Computed values

monoclinic NbPt<sub>3</sub> (space group #11), pressurized to 5 GPa | PBEsol | density of states within about 0.4 eV of the Fermi energy 0.513 states/eV per atom
orthorhombic Al<sub>10</sub>AsN<sub>8</sub>P (space group #21) | PBEsol | density of states within about 0.4 eV of the Fermi energy 0.111 states/eV per atom
monoclinic ordered Y<sub>3</sub>Ag<sub>2</sub>Al<sub>0.5</sub>Ga<sub>0.5</sub> (space group #12), (010)-plane biaxial strain: +1.6% | PBEsol | density of states within about 0.4 eV of the Fermi energy 0.847 states/eV per atom | energy difference ΔE with respect to the unstrained lattice 4.207 meV atom⁻¹ | mean in-plane stress (negative in compression) 1.741 GPa
PtSn2Nb2S10 (space group P-3m1) | r2SCAN+rVV10 | density of states within about 0.4 eV of the Fermi energy 0.256 states/eV per atom
C14 Cr<sub>2</sub>Ti (space group #194) | rMS-RPBEl | density of states within about 0.4 eV of the Fermi energy 0.738 states/eV per atom
Cr3FeCo4 (space group P21/m) | r2SCAN | density of states within about 0.4 eV of the Fermi energy 0.978 states/eV per atom | total energy with respect to the Fmm2-ordered phase -0.395 meV atom⁻¹
SiTe2 (space group Pa-3) | r2SCAN+rVV10 | density of states within about 0.4 eV of the Fermi energy 0.536 states/eV per atom | ΔE vs. 1T structure 186.4 meV atom⁻¹
orthorhombic CoGeZr (space group #62), uniaxial strain ∥ [010]: +2%, transverse dimensions constant | HISS | density of states within about 0.4 eV of the Fermi energy 0.446 states/eV per atom
monoclinic In<sub>6</sub>N<sub>2</sub>P<sub>3</sub>Sb (space group #6) | r2SCAN | density of states within about 0.4 eV of the Fermi energy 0.083 states/eV per atom
rhombohedral CuMnSc<sub>4</sub>Se<sub>8</sub> (space group #160) | r2SCAN | density of states within about 0.4 eV of the Fermi energy 0.183 states/eV per atom | degree of spin polarisation around E<sub>F</sub> 80.99 % | maximum site-projected spin moment 4.175 Bohr magnetons
tetragonal Ca<sub>3</sub>Cl<sub>2</sub>Cu<sub>2</sub>O<sub>4</sub> (space group #139) | LDA | density of states within about 0.4 eV of the Fermi energy 0.147 states/eV per atom
Ir3Fe3Ni (space group Cmcm) | r2SCAN (remark: doubtful) | density of states within about 0.4 eV of the Fermi energy 0.845 states/eV per atom | maximum site-projected spin moment 2.989 Bohr magnetons
Fe6AlSnC2 (space group P4/mmm), P4/mmm order with 67% unlike pairs | PBEsol | density of states within about 0.4 eV of the Fermi energy 1.146 states/eV per atom | degree of spin polarisation around E<sub>F</sub> -12.97 % | maximum site-projected spin moment 0.166 Bohr magnetons | total energy with respect to the Fm-3m-ordered phase -4.384 meV atom⁻¹
HfZrTi2Pd4Cu4Ga4 (space group I-42m), at 7.5 GPa | LDA | density of states within about 0.4 eV of the Fermi energy 0.416 states/eV per atom
orthorhombic Co<sub>6</sub>NbSi<sub>5</sub> (space group #65), pressurized to 6 GPa | PBEsol | density of states within about 0.4 eV of the Fermi energy 0.721 states/eV per atom
monoclinic Pt<sub>4</sub>V (space group #12), with the lattice vectors of VAu<sub>4</sub> | LDA | density of states within about 0.4 eV of the Fermi energy 1.282 states/eV per atom